a single oxygen adatom on a bare TiN(100) surface was studied in r2SCAN+rVV10 (remark: the program warned about an electronic state), where its minimum adatom–Ti distance in the ground-state adsorption geometry equals 1.63 Å, its height above the topmost atom of the clean surface at the most stable adsorption site equals 2.10 Å, its Bader charge at the most stable site equals -0.95 e and its magnitude of the Hirshfeld atomic spin population N↑ − N↓ of the adatom at the minimum-energy site equals 0.00 μB.